Computed values

At the r²SCAN level, B at the Σ9 symmetric tilt GB in fcc Cu with boundary plane (221) and tilt axis [1-10] (at interstitial sites, 1.3 atoms nm⁻² of solute) shows a shortest B-Cu distance of 2.02 Å, a Bader charge of the B solute of -0.34 e and an expansion normal to the boundary, relative to the clean one of 0.06 Å.